Compound, Symmetry, Case, Theory, Remark, Result
ordered Mg0.4Cd0.6S0.4Te0.6, No. 44, -, r2SCAN+D3(BJ)-ATM, -, calculated band-gap energy 1.35 eV
ordered Zn0.5Hg0.5Se, No. 8, -, mBJ, -, average electron effective mass 0.12 mₑ
Ag2ZnSiS4, No. 82, +1.6% axial strain along [110] at fixed cross-section, HISS, -, lowest optical phonon frequency at Γ (imaginary shown as negative) 41.39 1/cm
RhNiCu, No. 156, -, optB88-vdW, -, net magnetization 0.38 μB per atom
Ti3Ru3BP2, No. 189, -, r2SCAN+SOC, -, D(E) averaged from about 0.2 eV below to about 0.2 eV above EF 0.630 states/eV per atom
ordered InP0.4As0.4Sb0.2, No. 8, [100] axis strained uniaxially by +1.6%, optPBE-vdW, -, energy relative to the unstrained structure 1.796 meV/atom; stress along the uniaxial loading direction (positive for tension) 1.200 GPa
Y2NiN2, No. 139, -, MACE-MPA-0 (machine-learned potential), -, atomic volume 14.4 Å³ per atom
ordered In0.25Ga0.75P, No. 156, -, HSE, -, lowest optical phonon frequency at Γ (imaginary shown as negative) 55.33 1/cm
Zr2AgIn, No. 25, -, PET-MAD-S 1.6 (machine-learned potential), without LO-TO splitting, highest-frequency Γ mode without LO–TO splitting 202 1/cm
TiNb2Co6Ga3, No. 71, -, GGA-PBEsol, -, D(E) averaged from about 0.4 eV below to about 0.4 eV above EF 0.540 states/eV per atom; spin polarisation near the Fermi level 34.41 %; Hill shear modulus 90.51 GPa; aggregate Young's modulus Y (VRH) 237.7 GPa; frequency of the highest optical mode at Γ in the computed cell 275.7 1/cm; maximum local spin moment 0.883 μB
Na2CdSe2, No. 156, -, BLYP, doubtful: it includes the strain energy of another functional's geometry, formation enthalpy -1.05 eV/atom
SrNiAuCd, No. 160, -, MACE-MPA-0 (machine-learned potential), -, bulk modulus B 47 GPa